First-principles data

Calculations on the reaction SiH3Cl(g) → SiH3* + Cl* (dissociative adsorption) at two bonded surface atoms (bare Si and bare Si) on H-terminated Si(110) except at the reaction site (1.25 nm² surface cell) with transition-state theory on HSE06-D3(BJ)//r2SCAN+rVV10 with a ωB97M-V cluster correction (remark: r2SCAN+rVV10 missed its lab check on barriers) yield a log10 of the rate of crossing the barrier in s⁻¹ (from the gas at 1 Torr, per free site, 400 °C) of 3.2, a log10 of the rate of crossing the barrier in s⁻¹ (from the gas at 1 Torr, per free site, 600 °C) of 2.9, a log10 of the rate of crossing the barrier in s⁻¹ (from the gas at 1 Torr, per free site, 800 °C) of 2.8, a log10 of the rate of crossing the barrier in s⁻¹ (from the gas at 1 Torr, per free site, 1000 °C) of 2.7, a log10 of the rate constant of crossing the barrier in s⁻¹ (from the adsorbed state, 400 °C) of 10.3 and a log10 of the rate constant of crossing the barrier in s⁻¹ (from the adsorbed state, 600 °C) of 10.6.